Calculated properties

Compound & Space group & Method & Result \\
\hline
monoclinic K2PuF7 & C2/c & r2SCAN & me* (DOS) 18 m_e; effective density of states for electrons at T = 300 K 1.9e+21 per cm³; E(next same-spin CB) − E(lowest CB) 0.00 eV; separation between Ec↑ and Ec↓ 0.85 eV; hole DOS mass mdh 24 m_e; hole effective density of states (Nv) at 300 K 3e+21 per cm³ \\
monoclinic C12H20O4 & P21 & r2SCAN+rVV10 & me* (DOS) 2.9 m_e; effective density of states for electrons at T = 300 K 1.2e+20 per cm³; energy separation to the next conduction band 0.17 eV; hole mass 2.3 m_e; hole DOS mass mdh 2.7 m_e; hole effective density of states (Nv) at 300 K 1.1e+20 per cm³ \\
tetragonal Rb4CuCd3F12 & I4/mmm & r2SCAN & me* (DOS) 13 m_e; effective density of states for electrons at T = 300 K 1.2e+21 per cm³; E(next same-spin CB) − E(lowest CB) 1.44 eV; separation between Ec↑ and Ec↓ 1.49 eV; hole mass 3.7 m_e; hole DOS mass mdh 2.1 m_e \\
β-BeCl2 & - & r2SCAN & me* (DOS) 1.0 m_e; effective density of states for electrons at T = 300 K 2.5e+19 per cm³; energy separation to the next conduction band 0.31 eV; hole mass 8.7 m_e; hole DOS mass mdh 11 m_e; hole effective density of states (Nv) at 300 K 9.6e+20 per cm³ \\